First-principles data

Rb2S5 (P212121), at 300 K by r2SCAN+rVV10 -> frequency ω at which the normalized cumulative κ_L reaches 50% 26 cm^-1, frequency ω at which the normalized cumulative κ_L reaches 90% 62 cm^-1